A Sr-for-Ba substitution (Sr_{Ba}) in tetragonal ZrBaO3 (space group I4/mcm) (sublattice concentration 1/8) was studied in r²SCAN+D3(BJ), where its substitution energy E_sub equals 0.24 eV.
BaMg2P2 (space group I4/mmm) was studied in DFT-HSE06, where its calculated largest energy gap near the Fermi level equals 1.339 eV and its calculated energy separation between the highest filled and lowest empty states equals 1.339 eV.
Se18S8I (space group C2) (middle pair) was studied in r²SCAN+rVV10, where its calculated largest energy gap near the Fermi level equals 0.456 eV and its calculated energy separation between the highest filled and lowest empty states equals 0.284 eV.
Within DFT-PBEsol, C substituting for O (next to 2 Ta) in Sr2TaNb4O9 (space group P4/mmm) (1 in 18) is found to have a mean density of states in a window of roughly ±0.4 eV centred on EF of 0.205 states/eV per atom.